bixbyite In₂O₃ (space group Ia3̄, no. 206), defect pair of Ga substituting for In and N substituting for O, charge 0, spin 1/2, on the In site with 6 O at a mean 2.19 Å, about C1 symmetry, nucleus: In with 6 O at 2.13 to 2.23 Å, 4.19 Å from the atom with the most spin | r2SCAN on HSE06 geometries (remark: the isotropic part lacks core polarization) | Fermi contact hyperfine parameter a of ¹¹⁵In -15.3 MHz | axial component of the ¹¹⁵In hyperfine tensor, (A∥ − a_iso)/2 0.75 MHz
InP, H at an interstitial site, charge 0, spin 1/2, about C3v symmetry, nucleus: In with 3 P at 2.58 Å, with the most spin | HSE (remark: this charge is never the stable one; the isotropic part lacks core polarization) | Fermi contact hyperfine parameter a of ¹¹⁵In 3591 MHz | axial component of the ¹¹⁵In hyperfine tensor, (A∥ − a_iso)/2 110 MHz